Calculations on a Ga atom (bonded to 5 O at 1.91 to 1.93 Å) in amorphous Ga2O3 (defect-free, quenched sample 2) with DFT-r2SCAN (remark: such values missed their lab check; a learned potential made the glass) yield a C_Q(⁷¹Ga) of 14.8 MHz and a quadrupolar asymmetry parameter ηQ of 0.80.

Calculations on a Ga atom (bonded to 4 O; 3.25 Å from the defect) at interstitial H (charge +1; as a hydroxyl; nearest metals Zn at 2.4 Å, Zn at 2.5 Å, Zn at 2.6 Å, In at 2.7 Å and Zn at 2.9 Å) in InGaZnO4 in the amorphous phase with DFT-r2SCAN (remark: such values missed their lab check; a learned potential made the glass; includes a lasting rearrangement of the glass) yield a C_Q(⁷¹Ga) of 16.3 MHz and a quadrupolar asymmetry parameter ηQ of 0.86.